Computed values

* CH3CHOH adsorbed on Ru(0001) precovered with 2.9 PF3 per nm², 1.02 nm² cell: rev-vdW-DF2 closest C(ads)–Ru(surf) contact 2.15 Å, closest H(ads)–Ru(surf) contact 2.00 Å, closest O(ads)–Ru(surf) contact 2.23 Å, maximum C–H bond distance in the adsorbate 1.15 Å, C-C bond length of the adsorbed species 1.52 Å, C–O bond length in the adsorbate 1.48 Å